{"formula": "AuBi(001)", "sg": "#70", "case": "11.6 Å slab", "xc": "HSE", "remark": "doubtful: it includes the strain energy of another functional's geometry", "surface energy [J/m²]": 0.31}
{"formula": "ZrTi3Sb2P2", "sg": "#156", "case": "neutral Ti antisite on the Sb site (next to 6 Ti), 32-atom supercell, elemental reference states", "xc": "r²SCAN", "defect formation energy [eV]": 3.85}
{"formula": "Ta2Mo3", "sg": "#166", "case": "neutral Ta vacancy, Ta-rich case, periodic cell with 35 atoms", "xc": "GGA-PBEsol", "defect formation energy [eV]": 4.58}
{"formula": "InGa4Sb5(010)", "sg": "#44", "case": "10.9 Å slab", "xc": "GGA-PBEsol", "ionization potential [eV]": 4.43}
{"formula": "SrAuZn2Sn(100)", "sg": "#107", "case": "6.7 Å slab", "xc": "HSE", "remark": "doubtful: it includes the strain energy of another functional's geometry", "surface energy [J/m²]": 0.81}
{"formula": "TiMoAl6", "sg": "#123", "case": "Si on the Al site (next to 8 Al and 4 Ti), site fraction 1/24", "xc": "SCAN", "DOS near E_F (about ±0.4 eV) [states/eV per atom]": 0.319}
{"formula": "FeAsO4", "sg": "Pmn21", "xc": "MACE-MPA-0 (machine-learned potential)", "remark": "not the ground state", "lowest ω_opt(Γ) (< 0 if imaginary) [cm⁻¹]": 100.2}
{"formula": "Hf2MoSi2", "sg": "#127", "xc": "MACE-MPA-0 (machine-learned potential)", "isotropic shear modulus μ (Hill approximation) [GPa]": 96.21, "Hill-averaged Young's modulus [GPa]": 244.3, "second-order elastic constant C11 [GPa]": 274.7, "second-order elastic constant C12 [GPa]": 171.9, "second-order elastic constant C13 [GPa]": 117.8, "second-order elastic constant C33 [GPa]": 242.3}
{"formula": "Rh2Co3Ni", "sg": "P3m1", "xc": "rev-vdW-DF2", "net magnetization [μ_B/atom]": 1.01}
{"formula": "Cd3Hg3S5Se", "sg": "#1", "case": "neutral S self-interstitial, 36 atoms/cell", "xc": "r²SCAN+D3(BJ)-ATM", "calculated maximum gap around the Fermi energy [eV]": 0.715, "calculated electronic gap between occupied and empty levels [eV]": 0.715}
{"formula": "TaMoN", "sg": "#129", "xc": "vdW-DF3-opt2", "DOS near E_F (about ±0.4 eV) [states/eV per atom]": 0.285}
{"formula": "Sr3Pd2Sn3(010)", "sg": "#12", "case": "7.0 Å slab", "xc": "GGA-PBEsol", "DOS near E_F (about ±0.2 eV) [states/eV per atom]": 0.638}